Calculated properties

Within PBEsol, the SrHN(1 1 0) surface (I4mm, tetragonal) (film 15.9 angstroms in thickness) is found to have a surface energy of 0.24 J/m2.